First-principles data

amorphous indium gallium oxide with an atomic In:Ga ratio of 2:1, O atom (bonded to 3 Ga at 1.90 to 1.97 Å), melt-quench model no. 2, without defects by r2SCAN with semicore states (remark: such values missed their lab check; a learned potential made the glass) => C_Q(¹⁷O) 5.05 MHz
amorphous In-Ga-Zn-O (In:Ga:Zn = 1:3:6), O atom (bonded to 2 Ga and 1 Zn; 2.97 Å from the defect) at an O vacancy (charge 0; the missing O was bonded to 1 Ga and 3 Zn; nearest metals Zn at 2.1 Å, Zn at 2.1 Å, Zn at 2.5 Å, Ga at 2.6 Å and Ga at 3.1 Å) by HSE06 on r2SCAN geometries (remark: such values missed their lab check; a learned potential made the glass) => C_Q(¹⁷O) 4.54 MHz
non-crystalline InGaZnO4, O atom (bonded to 2 In and 2 Zn; 3.47 Å from the defect) at an O vacancy holding one H (charge -1; as H on metal; the missing O was bonded to 1 In and 3 Zn; nearest metals In at 1.4 Å, Zn at 2.2 Å, Zn at 2.4 Å, Zn at 3.0 Å and In at 3.2 Å) by LAK on r2SCAN geometries (remark: such values missed their lab check; a learned potential made the glass; metals trap two of the electrons, and in HSE06 such forms are almost never as stable as charge +1; includes a lasting rearrangement of the glass) => C_Q(¹⁷O) 3.37 MHz
amorphous In-Ga-Zn-O (In:Ga:Zn = 5:1:3), O atom (bonded to 3 In and 1 Ga at 1.88 to 2.41 Å), melt-quench model no. 1, without defects by DFT-r2SCAN (remark: such values missed their lab check; a learned potential made the glass) => C_Q(¹⁷O) 3.51 MHz, EFG tensor asymmetry 0.66
amorphous In2O3, O atom (bonded to 3 In at 2.08 to 2.10 Å), defect-free, quenched sample 1 by DFT-r2SCAN (remark: such values missed their lab check; a learned potential made the glass) => C_Q(¹⁷O) -2.29 MHz, EFG tensor asymmetry 0.81
amorphous In-Ga-Zn-O (In:Ga:Zn = 4:1:1), O atom (bonded to 2 In and 1 Ga; 1.81 Å from the defect) at interstitial H (charge -1; as a hydroxyl; nearest metals Zn at 2.3 Å, Ga at 2.5 Å, In at 2.5 Å, Zn at 2.7 Å and Ga at 2.8 Å) by LAK on r2SCAN geometries (remark: such values missed their lab check; a learned potential made the glass; it may ionize in a larger cell; metals trap two of the electrons, and in HSE06 such forms are almost never as stable as charge +1; the sign means little, as η is near 1) => C_Q(¹⁷O) 3.64 MHz
amorphous In-Ga oxide (In:Ga = 1:2), O atom (bonded to 1 In and 3 Ga; to 3 Ga without the defect; 3.77 Å from the defect) at interstitial H (charge -1; as a hydroxyl; nearest metals Ga at 2.4 Å, In at 2.5 Å, In at 2.8 Å, Ga at 2.9 Å and Ga at 3.0 Å) by DFT-r2SCAN (remark: such values missed their lab check; a learned potential made the glass; it may ionize in a larger cell; metals trap two of the electrons, and in HSE06 such forms are almost never as stable as charge +1) => C_Q(¹⁷O) 4.20 MHz, EFG tensor asymmetry 0.83
amorphous In-Ga-Zn oxide (In:Ga:Zn = 10:1:1), O atom (bonded to 3 In; 3.98 Å from the defect) at an O vacancy (charge +2; the missing O was bonded to 4 In; nearest metals In at 2.1 Å, In at 2.3 Å, In at 2.7 Å, In at 2.9 Å and In at 3.2 Å) by LAK on r2SCAN geometries (remark: such values missed their lab check; a learned potential made the glass) => C_Q(¹⁷O) 3.28 MHz
amorphous In-Ga-Zn-O (In:Ga:Zn = 1:1:2), O atom (bonded to 1 Ga and 3 Zn; 2.60 Å from the defect) at interstitial H (charge +1; as a hydroxyl; nearest metals Ga at 2.3 Å, Zn at 2.4 Å, Zn at 2.5 Å, Zn at 2.6 Å and In at 3.1 Å) by HSE06 on r2SCAN geometries (remark: such values missed their lab check; a learned potential made the glass) => C_Q(¹⁷O) -1.07 MHz
amorphous In-Ga-Zn oxide (In:Ga:Zn = 2:1:1), O atom (bonded to 2 In and 1 Ga; 2.94 Å from the defect) at an O vacancy holding one H (charge +1; as H on metal; the missing O was bonded to 3 In and 1 Zn; nearest metals Zn at 1.9 Å, In at 2.1 Å, In at 2.5 Å, In at 2.6 Å and Zn at 3.5 Å) by DFT-r2SCAN (remark: such values missed their lab check; a learned potential made the glass) => C_Q(¹⁷O) 4.80 MHz, EFG tensor asymmetry 0.57
amorphous indium zinc oxide with an atomic In:Zn ratio of 2:1, O atom (bonded to 2 In and 1 Zn; 3.22 Å from the defect) at an O vacancy holding one H (charge -1; as H on metal; the missing O was bonded to 3 In and 1 Zn; nearest metals In at 1.8 Å, In at 2.0 Å, Zn at 2.1 Å, In at 3.2 Å and In at 3.4 Å) by LAK on r2SCAN geometries (remark: such values missed their lab check; a learned potential made the glass; it may ionize in a larger cell; metals trap two of the electrons, and in HSE06 such forms are almost never as stable as charge +1; includes a lasting rearrangement of the glass) => C_Q(¹⁷O) 4.31 MHz
amorphous In-Ga-Zn-O (In:Ga:Zn = 1:1:4), O atom (bonded to 1 Ga and 2 Zn; 3.58 Å from the defect) at an O vacancy (charge 0; the missing O was bonded to 1 In and 3 Zn; nearest metals Zn at 1.5 Å, Zn at 1.7 Å, In at 1.9 Å, Zn at 2.5 Å and Zn at 3.6 Å) by DFT-r2SCAN (remark: such values missed their lab check; a learned potential made the glass; the sign means little, as η is near 1) => C_Q(¹⁷O) -4.68 MHz, EFG tensor asymmetry 0.98